DFT results

crystal, symmetry, case, functional, remark, result
CuTa, R-3m, -, ADP (force field), doubtful: it relaxed to a cell whose proportions differ from the given one's by over 8%, volume per atom 16.0 Å3/atom
ordered ZrSi0.5Ge0.5, Pmn2_1, "(100) face, 7.6 Å film", PET-MAD-S 1.6 (machine-learned potential), -, γ_surf 1.78 J/m^2
1T-PtTe2, -, "substitutional phosphorus impurity at the tellurium site (P_{Te}), 1 in 18", DFT (r2SCAN), -, a 4.022 Å; lattice constant c 5.520 Å; average distance from the impurity site to the 3 nearest atoms 2.456 Å; relative variation of the volume per atom -1.059 %
RhSi, P21/c, "(010) surface, 9.2 Å film", DFT (PBEsol), doubtful: it includes the strain energy of another functional's geometry, γ_surf 2.14 J/m^2
BiNaS2, R-3m, "(11-20) face, 16.3 Å film", revPBE+D3(BJ), -, conduction band minimum below the vacuum level 3.03 eV
ordered BaZr0.5Ti0.5O3, P4mm, "neutral hydrogen in an interstitial position (H_{i}), 30-atom cell", DFT (PBE), -, maximum host-atom displacement 0.425 Å
InBP2, P3m1, "Si substituting for In, 25% Si", r²SCAN+D3(BJ), doubtful, average DOS within approximately ±0.4 eV of the Fermi level 0.185 states/eV per atom
ordered CdTe0.25Se0.75, P-43m, -, DFT-LDA, -, volumetric mass density 5.885 g cm⁻³; mean distance to the closest neighbouring atom 2.638 Å; a 6.125 Å; average bond length from Te to its 4 closest atoms 2.743 Å; average bond length from Se to its 4 closest atoms 2.623 Å